DFT results

Within TM, a Hf-on-Zr substitution (14-fold site) in Zr5Si3 in Fmmm (1 in every 20 substituted) is found to have a mean density of states in a window of roughly ±0.4 eV centred on EF of 0.960 states/eV per atom.

Within PBEsol, SrAs2SeS3 in P1 (remark: doubtful) is found to have a harmonic mean of the directional hole effective masses of 1.081 m_e.

Within SOGGA, ordered Tl8Al0.5Ga0.5 in C2/m (remark: doubtful: it includes the strain energy of another functional's geometry) is found to have a ΔHf of 0.1 eV atom⁻¹.

An Y-on-Ca substitution in brownmillerite-type Ca2Al2O5 (1 in every 8 substituted) was studied in r2SCAN, where its total magnetic moment per cell equals 1 Bohr magnetons.

a (110)-oriented CaBi surface in P4/mmm (thickness t = 5.2 Å) was studied in LDA, where its calculated band gap equals 0.0 eV.

Zr2TiS6 in C2/m was studied in vdW-DF-cx, where its calculated band gap equals 0.3 eV.

NaAgGaAlO4 in I-4 was studied in MACE-MPA-0 (machine-learned potential), where its ΔHf equals -2.0 eV atom⁻¹.

Within BEEF-vdW, Sn substituting for V in BaV2P4O14 in P-1 (1 in 4) (remark: doubtful: it includes the strain energy of another functional's geometry) is found to have an energy of substitution of 2.7 eV.